Simulation summary

With ωB97X-D3(BJ), we obtain for the gas-phase ligand exchange W((CH3)3CN)2(N(CH3)2)2 + Si2H6 → WH((CH3)3CN)2(N(CH3)2) + CH3N(CH3)SiH2SiH3 a W–N bond distance (reacting bond, first reactant) of 1.97 Å, a Mayer bond order of the first reactant's reacting tungsten–nitrogen bond of 1.06, an atomic charge of W in the first reactant from Hirshfeld population analysis of 0.65 e, a reacting Si-H bond distance in reactant 2 of 1.49 Å, a Mayer bond index for the Si-H bond that reacts in the second reactant of 0.95 and a Hirshfeld atomic charge of Si at the reaction center in reactant 2 of 0.2 e.